Computed values

Crystal, Space group, System, Method, Result
AgCu7, #187, +0.75% (10-10) biaxial strain, PBEsol+D3, DOS within ~0.2 eV of E_F 0.329 states/eV per atom
Zn4Pd3Mn, #123, +1% (001) biaxial strain, r²SCAN, DOS within ~0.2 eV of E_F 0.409 states/eV per atom; spin polarization near the Fermi level -20.13 %; maximum local spin moment 3.548 μB
Hf3TaC4, Pm-3m, -, LDA, DOS within ~0.2 eV of E_F 0.182 states/eV per atom; G_VRH 213.6 GPa; VRH Young's modulus 515.1 GPa; elastic tensor component C11 624.6 GPa; elastic tensor component C12 125.3 GPa; elastic tensor component C44 192.5 GPa
infinite-layer NiSrO2, -, -, optB88-vdW, DOS within ~0.2 eV of E_F 0.643 states/eV per atom; average Fermi velocity 2.364 10⁵ m/s; spin polarization near the Fermi level -54.70 %; maximum local spin moment 0.395 μB
Al2Ti5V, #166, -, HISS, DOS within ~0.2 eV of E_F 0.328 states/eV per atom; spin polarization near the Fermi level -16.31 %; maximum local spin moment 2.539 μB
Ta3Nb, Cmcm, +1.12% shear strain between [001] and [100], PBEsol, DOS within ~0.2 eV of E_F 1.327 states/eV per atom; E(ε) − E(0) 0.452 meV per atom; shear stress 0.729 GPa
Pd4Ag5, C2/m, -0.75% biaxial strain in the (001) plane, MS0, DOS within ~0.2 eV of E_F 0.371 states/eV per atom
BiSc, #221, -, rSCAN, DOS within ~0.2 eV of E_F 1.296 states/eV per atom
delafossite CoPdO2, -, -, r²SCAN, DOS within ~0.2 eV of E_F 0.133 states/eV per atom
AlAs2GaN4, #82, -, TASK, DOS within ~0.2 eV of E_F 0.155 states/eV per atom
InRh, #12, -, mBEEF, DOS within ~0.2 eV of E_F 0.521 states/eV per atom; average Fermi velocity 5.310 10⁵ m/s
2H-VS2, #194, -, OFR2, DOS within ~0.2 eV of E_F 0.258 states/eV per atom; spin polarization near the Fermi level -53.55 %; maximum local spin moment 0.894 μB